First-principles data

formula, system, functional, remark, result
amorphous SiO2 with 4.1 OH per nm², "reaction O-H* + (O)2SiHCl* → (O)3SiH* + HCl (later ligand exchange; following O-H* + SiHCl3 → O-SiHCl2* + HCl and then O-H* + O-SiHCl2* → (O)2SiHCl* + HCl; the grafted Si is bonded to two O of the surface), 1.45 nm² cell", ωB97M-V//r2SCAN+rVV10, not checked against measurements; may be largely strain; one patch of a glass that a learned potential made, "reaction energy (to the separated products) 1.92 eV; reaction energy (to the adsorbed products, before desorption) 1.72 eV; desorption energy of the gaseous product 0.19 eV"
"bare germanium (001) wafer surface, 2×1 reconstructed", "reaction BH3(g) → BH2* + H* (dissociative adsorption) at the two atoms of one dimer (bare Ge and bare Ge), surface cell area 2.56 nm²", transition-state theory on r2SCAN+rVV10, this method missed its lab check on barriers, "log10 of the rate constant of crossing the barrier in s⁻¹ (from the adsorbed state, 300 °C) 12.1"
fluorinated In2O3(111) surface of the bixbyite phase at a F coverage of 3.4 nm⁻², "reaction In(hfac)2* + F* → In vacancy + InF(hfac)2(g) at a top In atom (originally bonded to 3 O and 3 F), surface unit cell of 1.78 nm²", ωB97M-V//r2SCAN+rVV10, not checked against measurements; a state may be metastable, desorption energy of the etch product 5.23 eV
melt-quenched amorphous InGaZnO4 (quench rate 270 K/ps), "Zn atom (bonded to 4 O; 3.51 Å from the defect) at interstitial H (charge -1; as H on metal; nearest metals Zn at 1.7 Å, In at 1.9 Å, Ga at 2.9 Å, In at 3.1 Å and Ga at 3.5 Å)", LAK on r2SCAN geometries, such values missed their lab check; a learned potential made the glass; usually not the lowest form at this charge; includes a lasting rearrangement of the glass, quadrupole coupling C_Q of ⁶⁷Zn 19.6 MHz
SiBr bound to the Si-terminated (210) face of HfSi (unit cell with b < c < a), -, rev-vdW-DF2, "some starts fell apart, so it may be short-lived", shortest bond from adsorbate Si to surface Si 2.38 Å; shortest bond from adsorbate Si to surface Hf 2.71 Å; shortest bond from adsorbate Br to surface Hf 2.66 Å; Si-Br bond length within the adsorbate 2.50 Å
amorphous In-Zn-O with In:Zn = 1:3, "In atom (with a share of the trapped electrons; neighbours O at 2.09, 2.22, 2.28 and 2.34 Å; nearest metal In at 2.88 Å; 2.95 Å from the defect) at interstitial H (charge -1; as a hydroxyl; nearest metals Zn at 2.3 Å, Zn at 2.3 Å, Zn at 2.4 Å, Zn at 2.5 Å and Zn at 2.7 Å)", HSE06 ΔSCF on r2SCAN geometries, "not checked against measurements; a learned potential made the glass; it may ionize in a larger cell; metals trap two of the electrons, and in HSE06 such forms are almost never as stable as charge +1; includes a lasting rearrangement of the glass; without the cell's charged background, about 0.2 eV higher per unit of positive charge", core-level In 3d binding-energy shift (relative to its element's mean in the defect-free film) -0.27 eV
free-standing (010) slab of polar orthorhombic (Pca21) HfO2 with 6 cation layers, "c as the polar axis, 1 O removed from each side per 26 Å² cell, 2 F added for every O removed", HSE06 on r2SCAN+rVV10 geometries, this method missed its lab check; the k-mesh can miss a band edge, "ionisation energy (from the bulk band edge, mean of both faces) 9.93 eV"
c-Si, "Co on a lattice site, charge -1, spin 1, about Cs symmetry, nucleus: Si with 1 Co at 2.31 Å and 3 Si at 2.33 to 2.38 Å, 2.31 Å from the atom with the most spin, mean of 2 alike", DFT-HSE06, -, net spin on the atom (in its Voronoi cell) -0.012 electrons; net s spin on the atom (in its PAW sphere) -0.004 electrons; net p spin on the atom (in its PAW sphere) -0.023 electrons; net d spin on the atom (in its PAW sphere) 0.003 electrons
amorphous In-Zn-O with In:Zn = 1:5, "In atom (bonded to 6 O at 2.13 to 2.35 Å), quenched structure 2, no defects", LAK on r2SCAN geometries, "such values missed their lab check, which had only other elements; a learned potential made the glass", quadrupole coupling C_Q of ¹¹⁵In -180 MHz
aqueous cleavage of the Si-O bond of Si(OH)2-O in the ring Si(OH)2O(Si(OH)2O)3 (a cluster model of SiO2) by OH⁻, "associative pathway, 3 additional explicit waters, etchant concentration 1 mol/L", ωB97M-V/C-PCM//B3LYP-D4, this method missed its lab check, "Gibbs energy barrier at 25 °C (largest rise from the reactants or any minimum reached first) 48.7 kJ/mol; log10 of the Eyring rate per bond in s⁻¹ (25 °C, 1 mol/L of etchant) 4.3"
gaseous NCl2⁻, "triplet, in loosely held pieces, anion of: nitrogen dichloride", ωB97M-V//ωB97X-D3(BJ), -, electronic energy of the singlet relative to the triplet 0.24 eV
(210)-cut slab of B1-MgO (Fm-3m) with 16 cationic layers and vacuum on both sides, "2×1 surface unit cell, area 39 Å², HF adsorbed on both sides, 2 on each", LDA on r2SCAN+rVV10 geometries, not checked against measurements; sensitive to the arrangement of H, magnitude of the difference between its faces' vacuum levels 0.00 eV